DFT results

oxygen vacancy (V_O) close to the interface of SnO(001) with amorphous Al2O3, 0.8 Å into the amorphous Al2O3 from interface 2, at a site bonded to 2 Al by HISS (remark: one site in one model; a metastable level in HSE06; includes a wider rearrangement of the stack; not converged with the cell's size; a lower structure may be missing; the same calculation in HSE06 missed its lab check) -> +2/+1 CTL relative to the SnO VBM 0.40 eV